Formula, System, Method, Remark, Quadrupole coupling C_Q of ¹⁷O [MHz], Field-gradient asymmetry η
amorphous phase of InGaZnO₄ (270 K/ps quench), "O atom (bonded to 2 In, 1 Ga and 1 Zn; 3.93 Å from the defect) at interstitial H (charge -1; as H on metal; nearest metals Zn at 1.6 Å, In at 1.8 Å, Zn at 3.0 Å, Ga at 3.2 Å and In at 3.3 Å)", DFT-r2SCAN, "such values missed their lab check; a learned potential made the glass; usually not the lowest form at this charge; includes a lasting rearrangement of the glass; the sign means little, as η is near 1", 2.96, 0.90